Computed values

sodium tetrasilicate (space group C2) | r2SCAN+rVV10 | formation energy per atom -2.83 eV atom⁻¹
TmRuSi (space group P4/nmm) | r2SCAN | formation energy per atom -0.90 eV atom⁻¹
BaNiGe (space group Pnma) | r2SCAN | formation energy per atom -0.50 eV atom⁻¹
TiGeSi (space group Fdd2) | r2SCAN | formation energy per atom -0.43 eV atom⁻¹
ScNbN₂ (space group P6₃/mmc) | PBE | formation energy per atom -1.64 eV atom⁻¹
Rh₃Ir (space group Pmma) | PBE | formation energy per atom 0.01 eV atom⁻¹
Au₂Sb (space group P-3m1) | r2SCAN | formation energy per atom 0.02 eV atom⁻¹
MgPoO₃ (space group Pnma) | r2SCAN | formation energy per atom -1.85 eV atom⁻¹
TbCuS₂ (space group P2₁/c) | r2SCAN | formation energy per atom -1.62 eV atom⁻¹
calcium peroxide (space group I4/mmm) | r2SCAN+rVV10 | formation energy per atom -2.15 eV atom⁻¹; vs experiment: formation enthalpy -652.7 kJ/mol (298 K)
lithium orthotantalate (space group P2/c) | r2SCAN+rVV10 | formation energy per atom -2.74 eV atom⁻¹
Sr₃Ge₂O₇ (space group I4/mmm) | r2SCAN | formation energy per atom -2.58 eV atom⁻¹